Calculated properties

Compound, Symmetry, Case, Method, Remark, Result
AuAg, P-6m2, -, HSE12s, -, calculated E_g 0.0 eV
K₃Cl₂Br, P3̄m1, -, GGA-PBEsol, -, lowest Γ-point phonon frequency excluding acoustic modes (imaginary reported as negative) 65.17 cm⁻¹
RbAgNa₂SeS, Imm2, -, MACE-MPA-0 (machine-learned potential), -, lowest Γ-point phonon frequency excluding acoustic modes (imaginary reported as negative) -78.51 cm⁻¹
CaMgLa₂, Fm3̄m, -, GGA-PBEsol, -, bulk resistivity at room temperature 47 μΩ cm
Cs2PbZn2Se3S, Cm, -, DD-r2SCANH, -, calculated direct band gap 2.854 eV
GaAlNP, P3m1, uniaxial strain ε = -2.25% along [112̄0], HSE, -, volume per atom 15 Å^3/atom
aluminum nitride, -, under biaxial strain of -1.2% in the (101̄0) plane, MEAM (force field), -, strain energy per atom 2.738 meV/atom; average of the two in-plane principal stresses (tension taken as positive) -3.283 GPa
LiAgS, Cmme, -, GGA-PBEsol, -, compression modulus 43 GPa
scandium oxysulfide, P3̄m1, under biaxial strain of +3% in the (0001) plane, r²SCAN, -, cell parameter a 3.647 Å; cell parameter along the c axis 6.128 Å; density ρ 3.622 g cm⁻³; nearest-neighbor distance averaged over all atoms 2.225 Å; minimum first-shell coordination distance d_min of O 2.095 Å; longest O–neighbour distance in the first coordination sphere 2.165 Å
ScInN₂, Pmmn, -, GGA-PBEsol, -, static dielectric constant κ 42
AgAlS2, R-3m, -2.4% uniaxial strain along [1-100], MACE-MPA-0 (machine-learned potential), -, strain energy per atom 2.601 meV/atom; tension-positive uniaxial stress -1.640 GPa
Nb₃Mo₃IrAl, R3, -, HSE, "doubtful: the average over energy may be far from the value at the Fermi level itself, and can even change the other way", density of states within about 0.2 eV of the Fermi energy 0.857 states/eV per atom